Calculated properties

low quartz (silicon(IV) oxide), +2% biaxial strain in the (0001) plane by PBEsol+D3(BJ) -> energy difference ΔE with respect to the unstrained lattice 2.531 meV/atom, mean in-plane normal stress in the tension-positive convention 1.619 GPa
Co4MnNi3 [P-4m2], +2% uniaxial strain along [001] by SevenNet-l3i5 (machine-learned potential) -> energy difference ΔE with respect to the unstrained lattice 2.182 meV/atom, longitudinal stress in uniaxial tension (+) or compression (−) 3.230 GPa
GeSi3 [Imm2], +1.5% biaxial strain in the (010) plane, other dimensions held by Tersoff (force field) -> energy difference ΔE with respect to the unstrained lattice 6.442 meV/atom, mean in-plane normal stress in the tension-positive convention 3.235 GPa
lead zirconate titanate 50/50 (Pb2ZrTiO6) [Pmm2], +0.5% biaxial strain in the (001) plane by MACE-MPA-0 (machine-learned potential) -> energy difference ΔE with respect to the unstrained lattice 0.155 meV/atom, mean in-plane normal stress in the tension-positive convention 0.330 GPa
InGa2Sb2As [P3m1], +1% biaxial strain in the (11-20) plane by MACE-MPA-0 (machine-learned potential) -> energy difference ΔE with respect to the unstrained lattice 1.703 meV/atom, mean in-plane normal stress in the tension-positive convention 0.903 GPa
GeO8SiSn2 [Immm], +3% biaxial strain in the (001) plane, other dimensions held by MACE-MPA-0 (machine-learned potential) -> energy difference ΔE with respect to the unstrained lattice 33.76 meV/atom, mean in-plane normal stress in the tension-positive convention 15.72 GPa
GeSi2O6 [C222], -2% biaxial strain in the (100) plane by rigid-ion Morse (force field) -> energy difference ΔE with respect to the unstrained lattice 7.055 meV/atom, mean in-plane normal stress in the tension-positive convention -3.773 GPa
rutile (titanium(IV) oxide), +1% biaxial strain in the (001) plane, other dimensions held by LDA -> energy difference ΔE with respect to the unstrained lattice 3.186 meV/atom, mean in-plane normal stress in the tension-positive convention 4.934 GPa
Co2NiRuSi8 [Cm], +6.75% shear strain between [001] and [010] by GFN1-xTB (tight binding) (remark: doubtful: this method may have relaxed the cell to another structure than the given one) -> energy difference ΔE with respect to the unstrained lattice 8.269 meV/atom, shearing stress (τ) 2.528 GPa
Bi5Sb3 [R3m], +1.6% uniaxial strain along [11-20], other dimensions held by PBE -> energy difference ΔE with respect to the unstrained lattice 1.818 meV/atom, longitudinal stress in uniaxial tension (+) or compression (−) 1.099 GPa
cobalt monoselenide (CoSe) [Cmcm], -1% biaxial strain in the (001) plane by MACE-MPA-0 (machine-learned potential) -> energy difference ΔE with respect to the unstrained lattice 2.181 meV/atom, mean in-plane normal stress in the tension-positive convention -2.317 GPa
2H-zinc monosulfide, +1.5% biaxial strain in the (10-10) plane by Stillinger-Weber (force field) -> energy difference ΔE with respect to the unstrained lattice 2.539 meV/atom, mean in-plane normal stress in the tension-positive convention 1.333 GPa
Al3AuCo [P3m1], -2% uniaxial strain along [0001] by EAM (force field) -> energy difference ΔE with respect to the unstrained lattice 1.985 meV/atom, longitudinal stress in uniaxial tension (+) or compression (−) -1.912 GPa
GeNiPtSi [Pmn21], +3% uniaxial strain along [010] by PET-OMat-S (machine-learned potential) -> energy difference ΔE with respect to the unstrained lattice 3.019 meV/atom, longitudinal stress in uniaxial tension (+) or compression (−) 2.320 GPa
MnCo7 [P4/mmm], -2.4% biaxial strain in the (001) plane by MEAM (force field) -> energy difference ΔE with respect to the unstrained lattice 10.45 meV/atom, mean in-plane normal stress in the tension-positive convention -6.431 GPa
AlCdInO4 [R3m], +1% uniaxial strain along [11-20] by SevenNet-0+D3(BJ) (machine-learned potential) -> energy difference ΔE with respect to the unstrained lattice 0.427 meV/atom, longitudinal stress in uniaxial tension (+) or compression (−) 1.093 GPa
CsO8P2Sb [P-3], -1.6% uniaxial strain along [0001] by MACE-MPA-0 (machine-learned potential) -> energy difference ΔE with respect to the unstrained lattice 0.566 meV/atom, longitudinal stress in uniaxial tension (+) or compression (−) -0.693 GPa
NbO8TaY2 [C2], +1.5% uniaxial strain along [001], other dimensions held by MACE-MPA-0 (machine-learned potential) -> energy difference ΔE with respect to the unstrained lattice 2.391 meV/atom, longitudinal stress in uniaxial tension (+) or compression (−) 3.944 GPa
In4Ga2P3Sb3 [Cm], +0.8% biaxial strain in the (001) plane by LDA -> energy difference ΔE with respect to the unstrained lattice 1.051 meV/atom, mean in-plane normal stress in the tension-positive convention 0.766 GPa
VBC [P-6m2], +2.4% biaxial strain in the (11-20) plane, other dimensions held by MACE-MPA-0 (machine-learned potential) -> energy difference ΔE with respect to the unstrained lattice 17.91 meV/atom, mean in-plane normal stress in the tension-positive convention 14.79 GPa
wurtzite BeTe [P63mc], -1.5% biaxial strain in the (0001) plane by vdW-DF-cx -> energy difference ΔE with respect to the unstrained lattice 6.051 meV/atom, mean in-plane normal stress in the tension-positive convention -2.847 GPa
Ge2IrNi [Pmn21], +1% biaxial strain in the (001) plane by PBEsol -> energy difference ΔE with respect to the unstrained lattice 2.375 meV/atom, mean in-plane normal stress in the tension-positive convention 2.709 GPa
Mg2O3Zn [P-3m1], -2.4% biaxial strain in the (0001) plane, other dimensions held by rigid-ion Morse (force field) -> energy difference ΔE with respect to the unstrained lattice 15.34 meV/atom, mean in-plane normal stress in the tension-positive convention -11.60 GPa
cubic strontium titanium trioxide, +2.4% biaxial strain in the (001) plane, other dimensions held by PBE+U -> energy difference ΔE with respect to the unstrained lattice 16.37 meV/atom, mean in-plane normal stress in the tension-positive convention 8.226 GPa